DFT results

At the GFN1-xTB (tight binding) level, 19H-SiC (space group P3m1) (uniaxially strained by +3% along [0001]) shows a mean electron mass of 0.62 electron masses. Experiment gives unstrained SiC (phase not stated) an electron mass of 0.6 m_e.

At the DFT (PBE) level, ordered K0.5Li0.5Ta0.5Nb0.5O3 (space group R3) shows a mean electron mass of 0.88 electron masses.

At the LAK level, Ta4NbVN6 (space group P-6) (at 2.5 GPa) shows a density of states within about 0.4 eV of the Fermi level of 0.146 states/eV per atom.

At the DFT (PBE) level, Ge2HfSnO6 (space group P4/m) (remark: doubtful: it includes the strain energy of another functional's geometry) shows an energy of formation of -1.71 eV per atom.

According to DFT (r2SCAN), ordered AlP0.25As0.5Sb0.25 (space group I-42m) (remark: without LO-TO splitting) has a top optical phonon of 409 cm⁻¹.

At the DFT-LDA level, SrTaNb2O6 (space group Amm2) (-3% biaxial strain in the (100) plane, other dimensions held) shows a mean distance to the nearest neighbour of 1.995 Å, a shortest distance from O to its first shell of neighbours of 1.880 Å and a longest distance from O to its first shell of neighbours of 2.115 Å.

At the PBE+D3(BJ) level, tin zinc oxide (SnZnO2) (space group P4mm) (remark: without LO-TO splitting) shows a top optical phonon of 518 cm⁻¹.

According to PET-OMat-S (machine-learned potential), ordered Ga0.75Al0.25N (space group P3m1) ((10-10) plane strained biaxially by +2.4%) has a volume of 11.9 Å³ per atom.

At the DFT (PBEsol) level, scandium gallium indium oxide (ScGaIn2O6) (space group R3) shows a mean electron mass of 0.28 electron masses.

According to PBE+D3(BJ), SnTeSeO8 (space group P3m1) (remark: doubtful) has a hole mass (harmonic mean over directions) of 4.445 m_e.

At the r2SCAN0 level, tin cadmium fluoride (SnCd2F6) (space group Cmmm) (remark: doubtful: it includes the strain energy of another functional's geometry) shows an energy relative to the I4/mmm order of -0.404 meV/atom.

According to DFT (PBE), a sheet of ordered SnS0.5Se0.5 has a lattice constant a of 4.240 Å, a mean distance to the nearest neighbour of 2.647 Å, a height between the outermost atoms of 2.755 Å, a shortest distance from S to its first shell of neighbours of 2.588 Å and a longest distance from S to its first shell of neighbours of 2.588 Å.

According to DFT (PBE), a sheet of PbSn3O4 has a calculated band gap of 2.56 eV.

At the DFT-LDA level, YAlBN3 (space group P3m1) shows a volume of 10.8 Å³ per atom.

At the Stillinger-Weber (force field) level, ordered Hg0.5Cd0.5Se (space group P3m1) shows an elastic constant C44 of 22.25 GPa, a Poisson's ratio (Hill average) of 0.297, a longitudinal speed of sound in a polycrystal of 3.492 km/s, a transverse speed of sound in a polycrystal of 1.875 km/s and an elastic Debye temperature of 205.5 K.

According to DFT-LDA, rock-salt LaS (remark: without LO-TO splitting) has a top optical phonon of 273 cm⁻¹.